Simulation summary

Calculations on a near-interface oxygen vacancy in the HfO$_2$/In-terminated InP(001) stack (1.2 Å into the amorphous HfO2 from interface 1, the upper cation-terminated (001) face of InP against HfO2, at a site bonded to 2 Hf + 1 In) with TASK (remark: one site in one model; a nearby site is lower; a lower state of another sort isn't counted; a lower structure may be missing; the same calculation in HSE06 missed its lab check) yield an effective correlation energy U_eff at charge state +1 of -0.09 eV.